(2,4-dimethylpentadienyl)(ethylcyclopentadienyl)ruthenium adsorbed on dried amorphous SiO2, with strained, exposed Si and 1.4 free OH per nm², adsorbed as the whole molecule, 0.69 per square nanometre by ωB97M-V//r²SCAN+rVV10 (remark: the same calculation in r2SCAN+rVV10 missed its lab check; one small patch, and a learned potential made the glass; the surface is metastable, as it has a lower form) -> adsorbate binding energy Eb (more negative = stronger binding) -1.10 eV
amorphous indium gallium zinc oxide with an atomic ratio of In:Ga:Zn = 2:2:1, O atom (bonded to 2 Ga and 1 Zn at 1.81 to 1.99 Å), melt-quench model no. 8, without defects by r2SCAN (remark: such values missed their lab check; a learned potential made the glass) -> C_Q(¹⁷O) 5.02 MHz, quadrupolar asymmetry parameter ηQ 0.22